Simulation summary

1. orthorhombic iron disulphide: SevenNet-0 (machine-learned potential) formation energy per atom -0.53 eV atom⁻¹ [experiment: formation enthalpy -169.4 kJ/mol (marcasite, 298 K)]
2. MAB phase AlMo$_{2}$B$_{2}$: PET-OMat-S (machine-learned potential) formation energy per atom -0.46 eV atom⁻¹
3. HfMg$_{4}$SiO$_{8}$ (F$\bar{4}$3m): LDA (remark: doubtful: it includes the strain energy of another functional's geometry) formation energy per atom -3.23 eV atom⁻¹
4. HgSnSeTe (Pmn2$_{1}$): rev-vdW-DF2 formation energy per atom -0.18 eV atom⁻¹
5. antifluorite dimagnesium germanide: PBE formation energy per atom -0.26 eV atom⁻¹ [experiment: formation enthalpy -114 kJ/mol, or -0.394 eV/atom]
6. NbTaN$_{2}$ (P$\bar{6}$): r²SCAN (remark: doubtful: it includes the strain energy of another functional's geometry) formation energy per atom -1.37 eV atom⁻¹
7. AgMo (P2$_{1}$/m): r²SCAN formation energy per atom 0.43 eV atom⁻¹
8. MnCrB$_{8}$ (P2/m): SevenNet-l3i5 (machine-learned potential) formation energy per atom -0.29 eV atom⁻¹
9. NiCoF2Cl2 (Cmmm): LDA formation energy per atom -1.21 eV atom⁻¹
10. ZnPbSSe (R3m): PBE (remark: doubtful: it includes the strain energy of another functional's geometry) formation energy per atom -0.50 eV atom⁻¹
11. cubic GeTiO$_{3}$: MACE-MPA-0 (machine-learned potential) formation energy per atom -2.08 eV atom⁻¹
12. ZnCdO$_{2}$ (Pmc2$_{1}$), P1 site ordering, fraction of unlike pairs = 67%: r²SCAN formation energy per atom -1.41 eV atom⁻¹
13. HfZrTiSe6 (P3m1): r²SCAN (remark: doubtful: it includes the strain energy of another functional's geometry) formation energy per atom -1.07 eV atom⁻¹
14. CdCl2-type cadmium(II) bromide: LDA (remark: doubtful: it includes the strain energy of another functional's geometry) formation energy per atom -1.11 eV atom⁻¹ [experiment: formation enthalpy -314.6 kJ/mol, or -1.087 eV/atom (298 K)]
15. Ti$_{2}$ScKO$_{6}$ (Amm2): PBE formation energy per atom -2.88 eV atom⁻¹
16. NiAuSn8 (C222): RPBE (remark: doubtful: it includes the strain energy of another functional's geometry) formation energy per atom -0.02 eV atom⁻¹
17. MoTi (R$\bar{3}$m): r²SCAN formation energy per atom 0.20 eV atom⁻¹
18. CuIn (Pm-3m): r²SCAN+D3(BJ) (remark: doubtful: it includes the strain energy of another functional's geometry) formation energy per atom 0.16 eV atom⁻¹
19. CuAgBr$_{2}$ (P$\bar{4}$m2): PBE+D3(BJ) formation energy per atom -0.29 eV atom⁻¹
20. AgCo (R$\bar{3}$m): PBEsol formation energy per atom 0.48 eV atom⁻¹
21. ZrOSe (F-43m): PBE formation energy per atom -1.46 eV atom⁻¹
22. Ge$_{7}$C (P$\bar{4}$3m): SevenNet-l3i5 (machine-learned potential) formation energy per atom 0.28 eV atom⁻¹
23. SbInSe$_{2}$Te (R3m): optB88-vdW (remark: doubtful: it includes the strain energy of another functional's geometry) formation energy per atom -0.26 eV atom⁻¹
24. rock-salt InP (Fm-3m): rVV10 formation energy per atom 0.01 eV atom⁻¹ [experiment: InP (F-43m): formation enthalpy -88.7 kJ/mol, or -0.46 eV/atom (298 K)]
25. Al$_{2}$PSb (P$\bar{4}$m2): SevenNet-l3i5 (machine-learned potential) formation energy per atom -0.34 eV atom⁻¹
26. ZnHgTe$_{2}$ (P$\bar{4}$m2): PBE+D3 formation energy per atom -0.23 eV atom⁻¹
27. Hg$_{2}$Cd$_{5}$SeTe$_{6}$ (Imm2): optB88-vdW formation energy per atom -0.42 eV atom⁻¹
28. Sn$_{2}$CGe (P3m1): PBE formation energy per atom 0.66 eV atom⁻¹
29. Ti2AlC MAX phase (P63/mmc): PBE formation energy per atom -0.76 eV atom⁻¹
30. Pb$_{2}$KTlI$_{6}$ (P4/mmm): r²SCAN (remark: doubtful: it includes the strain energy of another functional's geometry) formation energy per atom -0.96 eV atom⁻¹
31. NiCo$_{2}$Ru (P4/mmm): WC (remark: not the ground state; doubtful: it includes the strain energy of another functional's geometry) formation energy per atom 0.14 eV atom⁻¹
32. BiNiCu$_{2}$ (Fm$\bar{3}$m): optB88-vdW formation energy per atom 0.31 eV atom⁻¹